| Crystal | Symmetry | Method | λ$_{dip}$ (reflectance) [nm] | Reflectance at the dip [%] |
|---|---|---|---|---|
| Zr2CN | P4/mmm | r2SCAN | 540 | 21 |
| Ca$_2$ZnGa$_2$ | C2/m | r2SCAN | 420 | 48 |
| Y$_2$Pd$_3$ | Immm | r2SCAN | 420 | 41 |
| Chevrel phase MgMo$_6$S$_8$ | - | r2SCAN | 490 | 37 |
| LaMgAuIn | F-43m | r2SCAN | 460 | 49 |
| CuAl2Se4 | P-42m | r2SCAN | 720 | 9 |
| TiCoCuIn | F-43m | r2SCAN | 470 | 41 |
| Hf3AuN | No. 63 | r2SCAN | 670 | 48 |
| Ca$_2$Cu$_3$Ga$_4$Al | P-4m2 | r2SCAN | 410 | 43 |
| ZrRuIrIn | F-43m | r2SCAN | 490 | 42 |
| CaNiSi2 | Cmcm | r2SCAN | 460 | 37 |
| Rh2FeGa | P4/mmm | r2SCAN | 500 | 55 |
| BaPd$_2$P$_4$ | I4/mmm | r2SCAN | 440 | 27 |
| HfCo$_4$Ir | F-43m | r2SCAN | 520 | 51 |
| V$_2$MoRu$_3$ | P4/mmm | r2SCAN | 440 | 63 |
| HfRhCuZn | I-4m2 | r2SCAN | 460 | 45 |
| CaLa$_2$SbN | P4/mmm | r2SCAN+rVV10 | 570 | 12 |
| Fe3Rh4Zn | R-3m | r2SCAN | 600 | 57 |
| MgRu$_3$Si$_2$ | P4/mmm | r2SCAN | 630 | 32 |
| BaPd2GeSe4 | I-42m | r2SCAN+rVV10 | 450 | 22 |
| Ca$_3$PdAu$_8$ | R3m | r2SCAN | 510 | 52 |
| Mg$_3$Cu$_2$Ga$_3$ | Cmcm | r2SCAN | 520 | 66 |
| ErPdPb | P-62m | r2SCAN | 470 | 43 |
| ScZr$_2$ZnN | P4/mmm | r2SCAN | 670 | 48 |